Relaxed structures from a DFT study of an O vacancy holding one H in amorphous In-Ga-Sn oxide (In:Ga:Sn = 1:1:1)

They can include metastable forms and reference structures, such as a clean host or a free molecule. Learned potentials proposed many of the starting structures, and made any amorphous part.

A periodic cell (Ga19HIn19O94Sn19, charge -1), relaxed in r2SCAN:
152
Lattice="12.4358 0 0 0 12.4358 0 0 0 12.4358" pbc="T T T"
In 8.193 10.494 0.017
O 8.108 2.342 0.084
O 10.895 9.959 0.186
O 0.75 11.957 0.344
In 2.122 4.031 0.41
O 1.345 2.119 0.461
Ga 2.445 10.73 0.538
O 6.746 8.973 0.634
O 0.032 4.77 0.697
O 9.654 7.709 0.712
O 3.923 9.566 0.73
O 6.078 11.512 0.748
O 8.815 12.402 0.668
O 2.143 6.281 0.863
O 4.898 7.035 0.86
Sn 6.84 1.005 0.967
O 10.899 1.827 1.009
Ga 7.848 7.529 1.017
O 6.449 4.637 1.225
O 0.002 7.741 1.365
O 5.153 1.916 1.49
O 9.299 4.721 1.642
Sn 0.203 0.915 1.748
Sn 11.091 3.823 1.779
Sn 10.843 8.876 1.914
Ga 0.671 6.24 2.215
O 9.071 9.989 2.285
In 5.154 10.271 2.275
O 2.918 3.804 2.405
O 2.232 10.796 2.401
Sn 5.089 3.508 2.569
In 3.839 6.833 2.578
O 7.307 0.443 2.833
O 7.708 7.11 2.811
O 1.869 1.076 2.892
O 12.343 2.665 2.871
O 11.482 12.032 2.921
In 9.344 12.133 2.89
O 11.872 5.245 3.135
O 7.144 3.306 3.195
Sn 7.995 5.126 3.175
O 3.987 8.762 3.345
O 5.062 5.348 3.431
O 1.939 6.957 3.463
O 0.012 9.262 3.617
O 10.179 8.061 3.783
Sn 2.085 9.261 3.783
O 6.577 10.038 3.791
O 4.454 11.719 3.764
Ga 2.688 12.192 3.814
Sn 1.684 2.989 3.867
Sn 8.344 9.062 4.097
O 9.251 1.359 4.26
Sn 7.141 1.684 4.419
O 5.049 2.458 4.388
O 9.488 4.391 4.35
O 9.239 10.818 4.867
In 12.045 11.173 4.876
O 2.897 4.359 5.034
Ga 11.649 8.128 4.996
O 1.765 11.037 4.956
O 7.22 5.463 5.123
Ga 5.633 11.113 5.069
In 11.396 4.906 5.204
O 2.388 1.574 5.258
Ga 5.374 5.39 5.271
O 0.348 3.36 5.438
O 0.102 6.625 5.502
O 6.703 0.076 5.56
O 11.96 0.71 5.607
In 2.278 6.36 5.708
O 2.214 8.512 5.652
Ga 10.245 1.45 5.767
O 4.494 6.87 5.782
O 7.743 8.553 5.894
Sn 3.895 2.783 6.054
O 11.441 9.539 6.123
O 7.479 2.56 6.194
Sn 8.547 4.335 6.203
O 4.854 10.084 6.37
O 9.957 5.839 6.549
O 10.184 3.124 6.622
O 5.2 4.204 6.7
In 5.899 8.182 6.734
Ga 8.814 11.11 6.659
Sn 0.844 1.773 6.764
O 4.543 1.167 7.043
Ga 2.895 9.521 7.012
O 9.576 0.345 7.072
O 2.316 3.066 7.386
In 6.622 0.951 7.596
O 2.121 6.245 7.846
O 7.406 11.502 7.83
O 1.738 0.438 8.013
O 11.996 11.288 8.035
O 4.091 8.492 8.115
O 1.262 9.278 8.122
Ga 11.319 9.506 8.058
O 9.482 10.094 8.126
O 11.907 2.005 8.233
O 8.215 4.439 8.163
O 11.657 7.557 8.2
Ga 10.337 6.245 8.287
O 6.151 6.449 8.309
O 3.158 10.918 8.284
Ga 3.568 0.452 8.433
Ga 10.403 3.129 8.508
Sn 6.243 4.42 8.523
Ga 1.016 7.521 8.675
O 6.601 9.136 8.678
In 10.756 0.271 8.833
Ga 4.895 10.107 8.835
O 6.142 2.474 8.918
Ga 1.246 11.13 8.869
O 11.165 4.714 9.01
In 3.889 6.708 9.114
In 2.424 3.724 9.242
O 5.119 12.05 9.217
O 4.289 4.654 9.34
Ga 7.943 10.364 9.276
O 9.601 1.916 9.687
O 9.265 6.802 9.659
O 3.345 1.829 9.911
In 7.276 7.425 9.878
O 11.425 9.439 10.01
O 2.096 7.322 10.242
H 0.507 1.526 10.283
O 6.564 4.395 10.734
O 4.908 9.831 10.714
O 7.369 11.416 10.72
In 5.087 2.733 10.762
O 1.393 4.324 10.823
O 5.231 7.156 10.79
O 8.423 9.098 10.771
O 10.746 12.321 10.93
In 11.826 4.765 11.021
O 11.959 6.841 11.138
In 10.254 8.104 11.091
Sn 5.313 11.73 11.246
In 1.806 0.928 11.259
Sn 12.217 10.812 11.284
O 5.97 1.125 11.553
O 10.216 3.689 11.728
Sn 9.774 1.492 11.763
O 3.32 11.997 11.86
O 7.532 6.416 11.994
Sn 1.173 7.542 12.018
O 1.339 9.51 12.042
O 4.106 4.119 12.097
Sn 5.518 5.561 12.112
Ga 5.073 8.581 12.121
In 8.268 4.385 12.199

A periodic cell (Ga19HIn19O94Sn19, charge -1), relaxed in HSE06:
152
Lattice="12.4358 0 0 0 12.4358 0 0 0 12.4358" pbc="T T T"
In 8.145 10.495 0.021
O 8.097 2.307 0.062
O 10.918 9.952 0.194
In 2.108 4.02 0.404
O 0.752 11.947 0.357
O 1.361 2.099 0.466
Ga 2.451 10.694 0.521
O 0.023 4.745 0.686
O 9.627 7.733 0.702
O 6.736 8.941 0.656
O 3.943 9.557 0.729
O 6.099 11.495 0.744
O 8.814 12.384 0.669
O 2.096 6.273 0.836
O 4.856 6.994 0.838
Sn 6.84 0.99 0.975
O 10.909 1.827 1.014
Ga 7.835 7.486 1.016
O 6.374 4.565 1.169
O 12.409 7.738 1.371
O 5.173 1.876 1.56
Sn 0.21 0.916 1.745
O 9.296 4.671 1.672
Sn 11.101 3.816 1.774
Sn 10.82 8.871 1.903
Ga 0.672 6.255 2.212
O 9.086 10.005 2.313
In 5.183 10.238 2.261
O 2.922 3.782 2.398
O 2.233 10.756 2.378
Sn 5.099 3.502 2.572
In 3.873 6.83 2.596
O 7.346 0.471 2.832
O 7.722 7.037 2.794
O 1.849 1.059 2.916
O 12.367 2.674 2.85
In 9.357 12.142 2.895
O 11.488 12.061 2.941
O 11.88 5.243 3.12
O 7.156 3.326 3.198
Sn 8.054 5.109 3.23
O 3.994 8.756 3.328
O 5.062 5.335 3.435
O 1.96 6.974 3.434
O 0.036 9.274 3.617
O 4.472 11.7 3.708
Ga 2.706 12.136 3.718
O 10.182 8.1 3.787
Sn 2.095 9.237 3.772
O 6.59 10.037 3.784
Sn 1.685 2.996 3.867
Sn 8.361 9.102 4.127
O 9.255 1.34 4.295
Sn 7.149 1.699 4.416
O 5.065 2.501 4.408
O 9.523 4.373 4.391
O 9.19 10.834 4.905
O 1.803 11.033 4.918
In 12.109 11.2 4.865
O 2.87 4.379 5.031
Ga 11.664 8.173 4.99
Ga 5.628 11.118 5.04
O 7.249 5.428 5.138
In 11.421 4.935 5.197
O 2.386 1.633 5.264
Ga 5.406 5.393 5.267
O 0.334 3.368 5.426
O 6.652 0.106 5.544
O 0.11 6.658 5.469
O 11.981 0.715 5.634
O 2.237 8.517 5.636
In 2.294 6.375 5.699
Ga 10.263 1.448 5.789
O 4.516 6.87 5.762
O 7.718 8.462 5.849
Sn 3.883 2.815 6.056
O 11.453 9.589 6.112
O 7.494 2.555 6.191
Sn 8.568 4.322 6.236
O 4.847 10.075 6.326
O 9.986 5.808 6.568
O 10.175 3.103 6.667
O 5.198 4.215 6.695
In 5.887 8.194 6.723
Ga 8.842 11.155 6.695
Sn 0.867 1.799 6.759
Ga 2.918 9.529 6.995
O 9.638 0.349 7.114
O 4.527 1.206 7.057
O 2.316 3.093 7.404
In 6.599 0.981 7.569
O 2.125 6.307 7.811
O 7.423 11.561 7.837
O 1.741 0.433 7.988
O 4.096 8.502 8.114
O 1.281 9.299 8.101
Ga 11.287 9.525 8.062
O 9.449 10.071 8.122
O 11.985 11.287 8.074
O 11.961 2.038 8.248
O 8.165 4.479 8.158
O 11.65 7.586 8.187
Ga 10.335 6.269 8.296
O 6.124 6.468 8.318
O 3.167 10.921 8.272
Ga 3.564 0.448 8.427
Ga 10.453 3.138 8.527
Sn 6.211 4.441 8.52
Ga 1.013 7.552 8.644
O 6.589 9.162 8.665
In 10.825 0.316 8.866
O 6.138 2.491 8.905
Ga 4.879 10.102 8.862
Ga 1.25 11.121 8.862
O 11.137 4.741 9.044
In 3.863 6.719 9.107
O 5.101 12.039 9.235
In 2.432 3.676 9.284
O 4.258 4.675 9.308
Ga 7.92 10.385 9.273
O 9.246 6.859 9.634
O 9.662 1.936 9.715
O 3.352 1.809 9.919
In 7.258 7.438 9.862
O 11.407 9.446 10.019
O 2.052 7.31 10.23
H 0.556 1.483 10.261
In 5.1 2.715 10.742
O 6.535 4.384 10.721
O 4.92 9.823 10.731
O 7.351 11.422 10.723
O 1.352 4.287 10.818
O 5.223 7.145 10.787
O 8.388 9.107 10.783
In 11.8 4.768 11.041
O 10.773 12.343 10.951
In 10.227 8.127 11.089
O 11.911 6.838 11.165
In 1.819 0.9 11.282
Sn 12.224 10.807 11.287
Sn 5.308 11.723 11.25
O 5.921 1.117 11.593
Sn 9.785 1.493 11.778
O 10.191 3.696 11.758
O 3.323 11.968 11.862
O 4.062 4.101 12.028
O 7.512 6.375 12.002
Sn 1.134 7.529 12.006
O 1.338 9.483 12.042
Sn 5.483 5.531 12.085
Ga 5.072 8.554 12.125
In 8.23 4.354 12.236

A periodic cell (Ga19HIn19O94Sn19, charge +1), relaxed in r2SCAN:
152
Lattice="12.4358 0 0 0 12.4358 0 0 0 12.4358" pbc="T T T"
O 8.039 2.314 0.01
In 8.165 10.477 0.075
O 1.18 2.107 0.153
In 2.116 3.991 0.319
O 10.753 9.929 0.277
O 0.662 11.969 0.354
Ga 2.438 10.653 0.539
O 0.165 4.854 0.714
O 6.754 8.955 0.681
O 3.849 9.414 0.726
O 8.73 12.391 0.749
O 2.221 6.401 0.768
O 9.661 7.629 0.791
O 6.066 11.473 0.786
O 10.836 1.817 0.927
O 5.021 7 0.907
Sn 6.746 0.99 0.99
Ga 7.833 7.49 1.071
O 6.372 4.572 1.171
O 0.051 7.834 1.33
O 5.11 1.957 1.506
Sn 11.041 3.923 1.616
Sn 0.121 0.955 1.689
O 9.194 4.722 1.772
Sn 10.816 8.801 2.002
Ga 0.649 6.245 2.102
O 2.912 3.827 2.321
O 9.064 9.981 2.335
In 5.094 10.221 2.268
O 2.137 10.741 2.353
In 3.798 6.838 2.51
Sn 5.114 3.56 2.583
O 12.359 2.773 2.682
O 1.822 1.081 2.762
O 7.267 0.524 2.868
O 7.675 7.147 2.891
O 11.423 12.089 2.896
In 9.293 12.179 2.94
O 11.744 5.348 3.042
O 7.117 3.431 3.296
O 3.921 8.751 3.347
Sn 8.055 5.202 3.36
O 1.889 6.915 3.398
O 5.034 5.39 3.479
O 12.326 9.223 3.619
Sn 1.983 9.216 3.701
O 4.371 11.712 3.705
Ga 2.595 12.179 3.734
Sn 1.685 3.009 3.757
O 6.524 10.052 3.813
O 10.095 8.018 3.885
Sn 8.327 9.135 4.102
O 9.21 1.394 4.323
O 5.053 2.453 4.39
Sn 7.129 1.758 4.462
O 9.485 4.343 4.497
In 11.931 11.152 4.827
O 9.297 10.883 4.876
O 1.661 10.999 4.852
O 2.861 4.36 5.004
Ga 5.566 11.193 5.016
O 2.408 1.604 5.107
In 11.416 4.899 5.114
Ga 11.588 8.098 5.066
O 0.319 3.304 5.324
Ga 5.412 5.459 5.301
O 7.277 5.568 5.281
O 0.094 6.604 5.504
O 6.678 0.096 5.572
O 11.858 0.658 5.643
In 2.25 6.312 5.636
O 2.179 8.43 5.555
Ga 10.152 1.411 5.859
O 4.596 6.975 5.855
Sn 3.888 2.776 6.026
O 7.803 8.933 6.016
O 11.437 9.53 6.177
O 7.495 2.583 6.266
Sn 8.614 4.336 6.356
O 4.771 10.225 6.382
Sn 0.865 1.709 6.609
O 10.061 5.83 6.613
O 5.166 4.229 6.681
Ga 3.157 9.365 6.739
Ga 8.678 11.019 6.663
O 10.238 3.057 6.775
In 6.086 8.121 6.809
O 4.523 1.237 7.146
O 9.464 0.301 7.158
O 1.987 0.167 7.355
O 2.285 2.991 7.355
In 6.598 0.935 7.598
O 2.218 6.377 7.793
O 7.309 11.443 7.894
O 1.718 9.501 7.982
O 4.221 8.608 8.131
Ga 11.225 9.524 8.107
O 11.961 11.267 8.085
O 11.826 7.683 8.195
O 9.473 10.149 8.193
O 12.154 1.841 8.318
O 8.167 4.537 8.252
Ga 10.531 6.293 8.304
O 6.17 6.469 8.342
Ga 1.284 11.253 8.421
Ga 3.471 0.556 8.546
Sn 6.21 4.402 8.512
Ga 10.759 3.083 8.566
Ga 1.196 7.737 8.592
O 6.757 9.049 8.74
In 10.664 0.214 8.876
Ga 5.15 10.028 8.909
O 6.155 2.449 8.956
O 11.348 4.744 9.011
In 2.385 3.852 9.141
In 3.973 6.764 9.098
O 4.943 11.871 9.156
O 4.275 4.688 9.289
Ga 8.002 10.364 9.376
O 9.43 6.875 9.645
O 2.388 11.835 9.736
O 3.226 1.94 9.921
O 9.914 2.017 9.853
In 7.393 7.321 9.94
O 11.519 9.503 10.061
O 2.182 7.494 10.178
H 0.211 12.15 10.361
O 6.542 4.403 10.723
In 5.065 2.742 10.756
O 1.381 4.385 10.755
O 5.253 7.143 10.8
O 8.471 9.095 10.839
O 4.936 9.778 10.758
O 7.298 11.393 10.762
O 10.274 12.068 10.909
In 11.853 4.894 11.05
O 12.03 6.941 11.137
In 10.306 8.134 11.178
In 1.971 0.745 11.294
Sn 5.256 11.68 11.285
Sn 11.973 10.881 11.452
O 5.871 1.088 11.55
Sn 9.649 1.335 11.814
O 1.26 9.656 11.909
O 10.277 3.978 11.991
O 4.057 4.122 12.016
O 7.549 6.407 12.007
Sn 1.25 7.667 11.966
Sn 5.483 5.535 12.088
Ga 5.107 8.524 12.153
O 3.449 12.025 12.227
In 8.216 4.378 12.303

A periodic cell (Ga19HIn19O94Sn19, charge +1), relaxed in HSE06:
152
Lattice="12.4358 0 0 0 12.4358 0 0 0 12.4358" pbc="T T T"
O 8.045 2.294 0.002
In 8.146 10.471 0.068
O 1.219 2.083 0.172
In 2.118 3.973 0.323
O 10.744 9.94 0.295
O 0.642 11.972 0.359
Ga 2.465 10.614 0.519
O 0.186 4.847 0.715
O 6.76 8.934 0.692
O 3.884 9.408 0.726
O 2.201 6.429 0.751
O 9.647 7.65 0.779
O 6.082 11.461 0.781
O 8.73 12.373 0.754
O 10.86 1.832 0.896
O 5.006 6.97 0.894
Sn 6.757 0.974 0.997
O 6.348 4.535 1.146
Ga 7.832 7.459 1.07
O 0.017 7.834 1.324
O 5.133 1.935 1.534
Sn 11.054 3.933 1.605
Sn 0.118 0.96 1.686
O 9.196 4.673 1.798
Sn 10.796 8.802 2.002
Ga 0.643 6.259 2.087
O 2.91 3.796 2.323
In 5.137 10.184 2.261
O 2.134 10.702 2.322
O 9.068 9.981 2.377
In 3.804 6.826 2.506
Sn 5.117 3.545 2.585
O 12.369 2.778 2.663
O 1.788 1.062 2.798
O 7.295 0.539 2.869
O 7.698 7.086 2.875
O 11.414 12.114 2.92
O 11.748 5.347 3.026
In 9.283 12.149 2.977
O 7.12 3.418 3.286
O 3.925 8.735 3.321
Sn 8.073 5.17 3.378
O 1.892 6.935 3.369
O 5.015 5.37 3.465
O 12.351 9.245 3.603
Ga 2.618 12.117 3.631
Sn 1.994 9.184 3.68
O 4.393 11.689 3.651
Sn 1.673 3.018 3.762
O 6.532 10.041 3.822
O 10.116 8.048 3.88
Sn 8.324 9.118 4.137
O 9.204 1.356 4.365
O 5.057 2.489 4.407
Sn 7.13 1.762 4.463
O 9.496 4.337 4.52
O 1.716 10.988 4.814
In 12.027 11.188 4.806
O 9.193 10.868 4.925
O 2.835 4.384 5.004
Ga 5.56 11.189 4.997
O 2.398 1.667 5.123
In 11.417 4.939 5.101
Ga 11.608 8.152 5.053
O 0.298 3.327 5.312
Ga 5.406 5.439 5.286
O 7.267 5.502 5.268
O 0.09 6.639 5.48
O 2.191 8.432 5.534
O 6.611 0.131 5.562
In 2.25 6.323 5.641
O 11.893 0.675 5.651
O 4.581 6.945 5.84
Ga 10.191 1.433 5.868
Sn 3.87 2.803 6.029
O 7.789 8.675 5.962
O 11.467 9.595 6.154
O 7.501 2.576 6.263
Sn 8.614 4.33 6.368
O 4.766 10.216 6.354
Sn 0.879 1.752 6.609
O 10.069 5.806 6.626
O 5.157 4.229 6.686
Ga 3.164 9.364 6.719
Ga 8.745 11.13 6.708
O 10.224 3.059 6.805
In 6.06 8.083 6.803
O 9.56 0.333 7.2
O 4.496 1.272 7.166
O 1.976 0.198 7.36
O 2.277 3.034 7.37
In 6.562 0.968 7.577
O 2.217 6.44 7.773
O 7.349 11.515 7.893
O 1.732 9.527 7.961
O 4.215 8.604 8.122
Ga 11.209 9.547 8.103
O 11.958 11.272 8.129
O 8.125 4.549 8.239
O 11.816 7.719 8.182
O 9.449 10.123 8.169
O 12.174 1.883 8.314
Ga 10.524 6.317 8.303
O 6.15 6.476 8.36
Ga 1.287 11.268 8.405
Sn 6.182 4.414 8.515
Ga 3.466 0.556 8.555
Ga 10.769 3.111 8.579
Ga 1.19 7.772 8.571
O 6.747 9.07 8.719
In 10.741 0.272 8.921
Ga 5.132 10.005 8.926
O 6.138 2.464 8.953
O 11.324 4.774 9.034
In 3.943 6.773 9.104
In 2.41 3.8 9.19
O 4.922 11.844 9.162
O 4.254 4.712 9.277
Ga 7.99 10.373 9.359
O 9.412 6.91 9.625
O 2.364 11.858 9.732
O 3.247 1.923 9.947
O 9.979 2.043 9.904
In 7.383 7.332 9.926
O 11.492 9.51 10.08
O 2.149 7.506 10.17
H 0.205 12.136 10.38
O 6.527 4.389 10.723
In 5.091 2.727 10.769
O 1.362 4.347 10.762
O 5.248 7.131 10.799
O 8.451 9.099 10.835
O 4.951 9.768 10.771
O 7.293 11.386 10.757
O 10.279 12.076 10.912
In 11.854 4.903 11.057
O 12.005 6.944 11.146
In 10.283 8.14 11.173
In 1.981 0.723 11.316
Sn 5.27 11.668 11.284
Sn 11.962 10.873 11.469
O 5.862 1.073 11.571
Sn 9.65 1.31 11.833
O 1.253 9.647 11.916
O 10.279 4.042 12.023
O 4.045 4.114 11.991
O 7.541 6.383 12.004
Sn 1.221 7.666 11.955
Sn 5.478 5.517 12.076
Ga 5.12 8.5 12.155
O 3.457 11.992 12.21
In 8.209 4.361 12.333

A periodic cell (Ga19HIn19O94Sn19, charge +1), relaxed in r2SCAN:
152
Lattice="12.4358 0 0 0 12.4358 0 0 0 12.4358" pbc="T T T"
In 8.052 10.551 0.111
O 1.177 2.03 0.231
O 10.954 9.956 0.191
In 2.077 3.939 0.365
O 8.729 0.029 0.632
O 0.73 11.814 0.65
O 0.066 4.788 0.731
O 6.758 8.945 0.729
Ga 2.417 10.695 0.714
O 9.694 7.742 0.788
O 6.017 11.505 0.811
Sn 6.705 1.042 0.913
O 2.141 6.312 0.872
O 3.911 9.511 0.894
O 4.911 6.99 0.976
O 10.79 1.799 1.125
Ga 7.902 7.536 1.102
O 6.441 4.609 1.359
O 0.06 7.823 1.419
O 5.1 2.023 1.519
O 9.242 4.59 1.638
Sn 11.074 3.81 1.733
Sn 0.228 0.943 1.771
Sn 10.874 8.937 1.949
Ga 0.591 6.216 2.175
O 9.173 10.178 2.275
O 2.856 3.828 2.412
In 5.133 10.266 2.434
In 3.756 6.815 2.626
O 2.218 10.755 2.595
Sn 4.983 3.53 2.716
In 9.379 0.013 2.765
O 7.3 0.625 2.785
O 12.403 2.715 2.815
O 7.64 7.038 2.838
O 1.919 1.083 2.907
O 11.457 12.163 2.937
Sn 7.904 5.106 3.031
O 11.727 5.263 3.122
O 1.83 6.919 3.503
O 3.932 8.704 3.533
O 6.925 3.495 3.571
O 4.986 5.389 3.61
O 12.346 9.303 3.696
O 10.091 8.193 3.842
Sn 1.962 9.18 3.829
O 6.709 10.226 3.792
Sn 1.663 2.976 3.912
O 4.394 11.596 3.977
Ga 2.652 12.204 3.953
Sn 8.512 9.488 4.129
O 9.166 1.563 4.266
O 4.904 2.307 4.416
Sn 7.04 1.664 4.48
O 9.244 4.616 4.472
O 9.472 11.179 4.873
In 11.751 11.256 4.853
O 2.817 4.275 5.103
Ga 11.507 8.2 5.113
O 1.528 11.117 5.102
In 11.255 4.909 5.203
O 2.309 1.523 5.312
Ga 5.536 10.963 5.349
Ga 5.284 5.524 5.444
O 0.293 3.397 5.475
O 12.381 6.652 5.527
O 6.675 0.003 5.615
O 11.774 0.763 5.694
O 7.077 5.976 5.727
In 2.036 6.26 5.691
O 2.18 8.565 5.735
Ga 10.064 1.52 5.834
O 5.733 9.106 5.91
O 4.096 6.774 5.981
Sn 3.865 2.743 6.116
O 8.437 9.167 6.134
O 7.411 2.623 6.233
O 11.434 9.628 6.247
Sn 8.444 4.463 6.331
Ga 3.998 8.648 6.277
O 3.932 10.633 6.646
O 10.149 3.22 6.668
O 5.147 4.204 6.748
O 9.9 5.955 6.673
Ga 8.721 11.069 6.741
Sn 0.765 1.731 6.777
In 7.027 7.832 6.895
Ga 2.093 10.719 6.897
O 9.236 0.49 7.133
O 4.596 1.185 7.124
O 2.309 2.865 7.54
In 6.742 1.007 7.596
O 1.896 0.053 7.693
O 2.02 6.185 7.884
O 7.192 11.418 7.908
O 1.246 9.55 8.094
O 11.983 11.562 8.065
O 4.001 8.552 8.199
Ga 11.65 9.674 8.16
O 8.162 4.407 8.287
O 11.817 7.679 8.28
H 0.434 11.861 8.341
O 11.951 1.94 8.353
Ga 10.502 6.365 8.353
O 9.601 10.543 8.411
Ga 3.512 0.61 8.479
Ga 10.491 3.142 8.543
O 6.252 6.454 8.462
Sn 6.198 4.382 8.61
Ga 1.215 7.752 8.636
O 6.779 9.021 8.769
In 10.442 0.21 8.887
Ga 5.029 9.919 8.869
O 6.055 2.431 8.995
In 2.178 4.288 8.96
O 11.234 4.755 9.026
In 4.062 6.793 9.212
O 4.216 4.698 9.336
O 4.566 11.698 9.263
Ga 7.956 10.424 9.404
O 9.578 2.001 9.725
O 9.389 6.946 9.704
O 3.16 1.719 9.953
In 7.379 7.403 10.13
O 11.616 9.613 10.067
O 2.182 7.386 10.23
In 4.862 2.73 10.755
O 1.341 4.274 10.773
O 6.491 4.382 10.801
O 4.985 9.7 10.792
O 7.212 11.447 10.76
O 5.292 7.117 10.925
O 8.481 9.191 10.9
O 10.715 12.396 10.993
In 1.724 0.667 11.147
In 11.826 4.865 11.054
O 11.995 6.926 11.209
In 10.368 8.285 11.156
Sn 5.154 11.651 11.296
Sn 12.24 10.974 11.414
O 5.741 1.091 11.543
Sn 9.728 1.526 11.805
O 10.273 3.707 11.809
Sn 1.24 7.619 12.029
O 1.398 9.584 12.007
O 4.051 4.13 12.129
In 8.275 4.366 12.136
O 7.576 6.382 12.085
O 3.288 11.941 12.06
Sn 5.508 5.51 12.23
Ga 5.08 8.544 12.27
O 8.004 2.354 12.432

A periodic cell (Ga19HIn19O94Sn19, charge +1), relaxed in HSE06:
152
Lattice="12.4358 0 0 0 12.4358 0 0 0 12.4358" pbc="T T T"
In 8.033 10.551 0.115
O 1.213 2.002 0.232
O 10.984 9.951 0.188
In 2.08 3.921 0.349
O 8.729 0.023 0.631
O 0.072 4.757 0.709
O 6.77 8.924 0.739
Ga 2.42 10.67 0.715
O 0.731 11.786 0.682
O 2.107 6.308 0.843
O 9.687 7.772 0.783
O 6.028 11.502 0.818
Sn 6.714 1.035 0.912
O 3.939 9.518 0.912
O 4.879 6.958 0.969
O 10.818 1.798 1.096
Ga 7.91 7.508 1.098
O 6.438 4.59 1.35
O 0.032 7.813 1.416
O 5.13 2.016 1.54
O 9.255 4.521 1.635
Sn 11.097 3.79 1.714
Sn 0.247 0.934 1.765
Sn 10.868 8.946 1.941
Ga 0.592 6.216 2.156
O 9.2 10.207 2.294
O 2.86 3.794 2.41
In 5.15 10.261 2.443
O 2.224 10.715 2.598
Sn 4.975 3.511 2.735
In 3.79 6.813 2.656
In 9.392 0.033 2.752
O 7.323 0.642 2.781
O 12.425 2.707 2.79
O 7.651 6.961 2.81
O 1.908 1.062 2.934
Sn 7.924 5.053 3.006
O 11.456 12.199 2.951
O 11.737 5.242 3.095
O 1.845 6.924 3.47
O 3.931 8.699 3.527
O 6.92 3.481 3.568
O 4.976 5.364 3.622
O 12.354 9.305 3.685
O 10.085 8.233 3.843
Sn 1.96 9.145 3.817
O 6.717 10.201 3.802
Sn 1.658 2.969 3.912
Ga 2.649 12.151 3.916
O 4.399 11.583 3.96
Sn 8.541 9.545 4.151
O 9.164 1.554 4.277
O 4.903 2.326 4.439
Sn 7.047 1.662 4.481
O 9.232 4.622 4.483
O 9.486 11.203 4.902
In 11.761 11.278 4.851
O 2.785 4.28 5.099
Ga 11.516 8.225 5.099
O 1.52 11.122 5.093
In 11.249 4.923 5.179
O 2.295 1.565 5.327
Ga 5.524 10.961 5.35
O 0.269 3.402 5.451
Ga 5.29 5.533 5.453
O 12.376 6.662 5.48
O 6.643 0.017 5.611
O 11.783 0.771 5.712
In 2.03 6.263 5.678
O 2.175 8.551 5.713
Ga 10.071 1.521 5.841
O 7.071 5.987 5.775
O 5.721 9.116 5.931
O 4.086 6.783 5.95
Sn 3.845 2.76 6.123
O 8.42 9.196 6.142
O 7.406 2.625 6.225
O 11.442 9.647 6.24
Sn 8.443 4.466 6.339
Ga 3.985 8.652 6.282
O 3.906 10.629 6.61
O 10.13 3.215 6.682
O 9.918 5.929 6.677
Sn 0.767 1.761 6.771
O 5.128 4.213 6.752
Ga 8.733 11.088 6.77
In 7.019 7.855 6.901
Ga 2.083 10.744 6.884
O 9.263 0.492 7.143
O 4.578 1.211 7.139
O 2.296 2.899 7.55
In 6.716 1.03 7.584
O 1.895 0.065 7.686
O 1.991 6.195 7.857
O 7.209 11.465 7.922
O 1.251 9.55 8.067
O 11.988 11.567 8.089
O 4.004 8.553 8.208
Ga 11.668 9.683 8.161
O 11.965 1.952 8.339
O 8.118 4.426 8.275
O 11.818 7.689 8.271
H 0.441 11.877 8.338
Ga 10.504 6.375 8.353
O 9.598 10.561 8.434
Ga 3.51 0.594 8.482
Ga 10.512 3.141 8.539
O 6.249 6.48 8.485
Sn 6.171 4.407 8.609
Ga 1.216 7.757 8.616
O 6.779 9.04 8.781
In 10.452 0.215 8.895
In 2.171 4.338 8.948
Ga 5.029 9.899 8.913
O 6.037 2.457 8.987
O 11.212 4.764 9.04
O 4.202 4.745 9.325
In 4.071 6.824 9.258
O 4.558 11.675 9.272
Ga 7.951 10.443 9.411
O 9.611 2.003 9.73
O 9.389 6.994 9.681
O 3.173 1.677 9.969
In 7.391 7.411 10.137
O 11.632 9.619 10.071
O 2.16 7.378 10.218
In 4.865 2.711 10.749
O 1.331 4.263 10.754
O 6.474 4.375 10.803
O 4.979 9.693 10.821
O 7.186 11.433 10.775
O 5.312 7.115 10.95
O 8.479 9.203 10.912
O 10.706 12.395 10.996
In 11.824 4.86 11.052
In 1.735 0.638 11.151
O 11.974 6.919 11.217
In 10.371 8.31 11.15
Sn 5.147 11.644 11.31
Sn 12.256 10.985 11.412
O 5.725 1.08 11.562
Sn 9.739 1.525 11.799
O 10.264 3.708 11.795
Sn 1.214 7.61 12.019
O 1.406 9.559 12.016
O 4.048 4.118 12.105
In 8.268 4.341 12.131
O 7.589 6.357 12.077
O 3.291 11.918 12.07
Sn 5.507 5.489 12.233
Ga 5.091 8.531 12.296
O 8.008 2.33 12.408
